Hf(NMe2)4 adsorbed on bare monoclinic ZrO2(-111), coverage 0.75 × 10¹⁴ cm⁻², molecular state | rev-vdW-DF2//r²SCAN+rVV10 (remark: not checked against measurements) | adsorption energy E_ads (negative = exothermic) -3.08 eV
InMe3 adsorbed on hydroxylated α-Al2O3(0001), with 15.3 bridging OH per nm², coverage 0.73 × 10¹⁴ cm⁻², molecular state | RPA+rSE@PBEsol//r²SCAN+rVV10 (remark: not checked against measurements) | adsorption energy E_ads (negative = exothermic) -1.18 eV